## InGaO2, sheet, two layers, turned 180°, O over O
PBE results
remark: doubtful
valence band maximum below the vacuum level: 7.4 eV

## InGaS2, nanosheet, bilayer, parallel stacking, S over Ga
HSE06 results
remark: doubtful
electron affinity (EA): 3.9 eV